At the ωB97X-D3(BJ) level, the reactant complex of the gas-phase ligand exchange Ir(acac)3 + BH3 → IrH(acac)2 + BH2OC(CH3)(CHC(CH3)(O)) (singlet; acac: acetylacetonate) shows a r_B–O (bond formed during the reaction) of 1.66 Å and a MBO(B–O) for the bond formed during the reaction of 0.49.
According to ωB97X-D3(BJ), an intermediate in the gas-phase ligand metathesis TaH(CH3O)4 + BH3 → TaH2(CH3O)3 + BH2OCH3 (singlet, with both the old and the new bonds) has a r_B–O (bond formed during the reaction) of 1.53 Å and a MBO(B–O) for the bond formed during the reaction of 0.64.
According to B3LYP-D4/C-PCM, the second transition state in the aqueous cleavage of the B-O bond of B(OH)2-OSi(OH)3 (a cluster model of borosilicate glass) by OH⁻ (no further explicit waters, etchant at 1 mol/L, associative path; at this point: B-O breaks) has a B–O distance to the leaving group of 2.254 Å and a modulus of the imaginary frequency ωi of 178 cm^-1.